Computed values

PET-OMat-S (machine-learned potential) predicts that Cu4CdHgCl8 in Amm2, No. 38 has a volume of 24.8 Å³ per atom. vdW-DF3-opt2 gives La2Pd4P3 in I-4m2, No. 119 a density of states within about 0.2 eV of the Fermi level of 0.219 states/eV per atom. DFT-PBEsol predicts that Mo3Rh2Ni in P-6m2, No. 187 has a volume of 13.9 Å³ per atom. DFT-PBEsol predicts that BaIrIn2 in Cmcm, No. 63 (at 2 GPa) has a density of states within about 0.2 eV of the Fermi level of 0.436 states/eV per atom. hybrid DFT (HSE06) gives Ti8Mn3Ag in P4/mmm, No. 123 a calculated band gap of 0.00 eV. hybrid DFT (HSE06) gives CoMn in Pnma, No. 62 a volume of 9.9 Å³ per atom. PET-OMat-S (machine-learned potential) predicts that In3AlP4 in R-3m, No. 166 (-3% uniaxial strain along [0001]) has an energy relative to the unstrained cell of 5.381 meV/atom and a uniaxial stress, positive in tension of -2.825 GPa. DFT (LDA) gives a nanosheet of ZrSnSe4 (+0.5% biaxial strain in its plane) a density of states within about 0.2 eV of the Fermi level of 0.232 states/eV per atom. DFT (r2SCAN) gives Pu2Co in P-62m, No. 189 (remark: doubtful: it relaxed to a cell whose proportions differ from the given one's by over 8%) a net magnetic moment of 3.52 μB per atom. MACE-MPA-0+D3(BJ) (machine-learned potential) predicts that Na2SrSe2 in P-3m1 (remark: without LO-TO splitting) has a highest zone-center phonon frequency of 198 cm⁻¹. PET-OMat-S (machine-learned potential) predicts that Pt3Ir2CuAl6 in Cmmm, No. 65 has a formation energy of -0.82 eV per atom. DFT (LDA) gives CaHgPH in P63mc, No. 186 a hole mass (harmonic mean over directions) of 0.358 m_e. DFT (r2SCAN) gives La2SiO5 in C2/c (-3% biaxial strain in the (001) plane) (remark: without LO-TO splitting) a highest zone-center phonon frequency of 969 cm⁻¹. MACE-MPA-0 (machine-learned potential) predicts that Ir3NiGe4 in Pm, No. 6 has a shear modulus (Hill average) of 65.53 GPa, a Young's modulus (Hill average) of 172.8 GPa, a Poisson's ratio (Hill average) of 0.319, a longitudinal speed of sound in a polycrystal of 4.447 km/s, a transverse speed of sound in a polycrystal of 2.294 km/s and an elastic Debye temperature of 307.1 K. hybrid DFT (HSE06) predicts that Ti4PbSiN2 in P2/m, No. 10 has a formation energy of -1.03 eV per atom. r²SCAN+D3(BJ) predicts that SbTeBr in P3m1, No. 156 has a median energy of the optical transitions of 3.370 eV.